First-principles data

According to r2SCAN, Rh_Al^{0} in Hf3RhCu2Al3 (P31m, #157) (cell size N_atoms = 54) has an average displacement of first-nearest-neighbor atoms away from the defect site of -0.011 angstrom and a greatest distance moved by any host atom of 0.179 angstrom.

At the r2SCAN level, a neutral Cl vacancy (next to 1 Cs, 3 K and 2 Rb) in CsRbK2Cl4 (P2/m) (32-atom cell) shows an average displacement of first-nearest-neighbor atoms away from the defect site of 0.042 angstrom and a greatest distance moved by any host atom of 0.082 angstrom.

At the r2SCAN level, a neutral Te-on-Nb antisite (next to 3 Nb, 1 Se and 5 Te) in Nb4GaTe6Se2 (Imm2) (26-atom cell) shows an average displacement of first-nearest-neighbor atoms away from the defect site of 0.118 angstrom and a greatest distance moved by any host atom of 0.401 angstrom.

At the r2SCAN level, Vac_Ga^{0} in VMnGa (I4mm, #107) (cell size N_atoms = 27) shows an average displacement of first-nearest-neighbor atoms away from the defect site of -0.018 angstrom and a greatest distance moved by any host atom of 0.100 angstrom.

According to r2SCAN, a neutral Al vacancy (next to 9 Al and 2 Ru) in RuRhAl12 (Amm2) (28-atom cell) has an average displacement of first-nearest-neighbor atoms away from the defect site of -0.062 angstrom and a greatest distance moved by any host atom of 0.206 angstrom.

According to r2SCAN, Ga_As^{0} (site 2 of 8) in In3GaAl4As8 (Cm, #8) (cell size N_atoms = 32) has an average displacement of first-nearest-neighbor atoms away from the defect site of 0.027 angstrom and a greatest distance moved by any host atom of 0.125 angstrom.

According to r2SCAN, a neutral vanadium antisite on the lanthanum site in MgLa2VO6 (R-3, #148) (cell size N_atoms = 30) has an average displacement of first-nearest-neighbor atoms away from the defect site of -0.423 angstrom and a greatest distance moved by any host atom of 0.436 angstrom.

According to PBEsol, a neutral Cu-on-U antisite in UCu2Si2 (P4/nmm) (30-atom cell) has an average displacement of first-nearest-neighbor atoms away from the defect site of 0.003 angstrom and a greatest distance moved by any host atom of 0.112 angstrom.

According to r2SCAN, Mo_Ni^{0} in NiMoF6 (R-3, #148) (cell size N_atoms = 32) has an average displacement of first-nearest-neighbor atoms away from the defect site of 0.036 angstrom and a greatest distance moved by any host atom of 0.159 angstrom.

At the r2SCAN level, V_La^{0} (12-fold site) in La2Ag2Sn3 (P2_1/m, #11) (cell size N_atoms = 28) shows an average displacement of first-nearest-neighbor atoms away from the defect site of -0.106 angstrom and a greatest distance moved by any host atom of 0.260 angstrom.

At the PBEsol level, a neutral Co-on-Ga antisite in Sc4Co3Ga (P4/mmm) (32-atom cell) shows an average displacement of first-nearest-neighbor atoms away from the defect site of -0.038 angstrom and a greatest distance moved by any host atom of 0.070 angstrom.

At the PBEsol level, Rh_La^{0} in La3Rh2AgIn3 (P31m, #157) (cell size N_atoms = 27) shows an average displacement of first-nearest-neighbor atoms away from the defect site of -0.152 angstrom and a greatest distance moved by any host atom of 0.924 angstrom.

At the PBEsol level, V_O^{0} (site 2 of 4) in SrCaU2O8 (P2/m, #10) (cell size N_atoms = 24) shows an average displacement of first-nearest-neighbor atoms away from the defect site of -0.119 angstrom and a greatest distance moved by any host atom of 0.527 angstrom.

At the r2SCAN level, a neutral Sb vacancy in Ga3AlP3Sb (R3m) (32-atom cell) shows an average displacement of first-nearest-neighbor atoms away from the defect site of -0.363 angstrom and a greatest distance moved by any host atom of 0.640 angstrom.

According to r2SCAN, V_Ag^{0} in ScAgZn2 (Fm-3m, #225) (cell size N_atoms = 32) has an average displacement of first-nearest-neighbor atoms away from the defect site of -0.100 angstrom and a greatest distance moved by any host atom of 0.100 angstrom.

At the r2SCAN level, Au_Zn^{0} (site 3 of 3) in Y2Au4Zn5 (Fmmm, #69) (cell size N_atoms = 33) shows an average displacement of first-nearest-neighbor atoms away from the defect site of 0.087 angstrom and a greatest distance moved by any host atom of 0.140 angstrom.

According to r2SCAN, Hf_Ti^{0} (next to 3 C and 3 N) in HfTi3C2N2 (R-3m, #166) (cell size N_atoms = 32) has an average displacement of first-nearest-neighbor atoms away from the defect site of 0.045 angstrom and a greatest distance moved by any host atom of 0.047 angstrom.

According to r2SCAN, Te_Ga^{0} (site 1 of 2) in In4Ga3Te6Se (P-1, #2) (cell size N_atoms = 28) has an average displacement of first-nearest-neighbor atoms away from the defect site of 0.132 angstrom and a greatest distance moved by any host atom of 0.153 angstrom.

At the PBEsol level, a neutral Rb vacancy in RbHS (P21/m) (36-atom cell) shows an average displacement of first-nearest-neighbor atoms away from the defect site of -0.080 angstrom and a greatest distance moved by any host atom of 0.685 angstrom.

According to r2SCAN, a neutral Mg-on-Cu antisite (site 3 of 3) in Mg4RhCu3 (P4/mmm) (32-atom cell) has an average displacement of first-nearest-neighbor atoms away from the defect site of 0.109 angstrom and a greatest distance moved by any host atom of 0.109 angstrom.

According to r2SCAN, a neutral S-on-Ge antisite in Y6Ge2Se3S (P-1) (36-atom cell) has an average displacement of first-nearest-neighbor atoms away from the defect site of 0.001 angstrom and a greatest distance moved by any host atom of 0.046 angstrom.

At the r2SCAN level, V_Cd^{0} in CdZn3Se2Te2 (Amm2, #38) (cell size N_atoms = 32) shows an average displacement of first-nearest-neighbor atoms away from the defect site of -0.354 angstrom and a greatest distance moved by any host atom of 0.667 angstrom.

According to r2SCAN, a neutral Pd-on-Ca antisite in Ca2Pd4InSb3 (P-4m2) (30-atom cell) has an average displacement of first-nearest-neighbor atoms away from the defect site of 0.011 angstrom and a greatest distance moved by any host atom of 0.115 angstrom.

According to r2SCAN, Rh_Ge^{0} in Sr2RuRhGe2 (P-4m2, #115) (cell size N_atoms = 24) has an average displacement of first-nearest-neighbor atoms away from the defect site of -0.005 angstrom and a greatest distance moved by any host atom of 0.110 angstrom.